Simulation summary

BaMn₂OTe₂ in Pmmn / HSE06 / computed band gap 2.91 eV
CdSe₂ in Pnnm / HSE06 / computed band gap 0.84 eV
silicon ditelluride in Fdd2 / HSE06 / computed band gap 1.83 eV
Sr₂PbTi₄SnO₁₂ in Imm2 / HSE06 / computed band gap 2.84 eV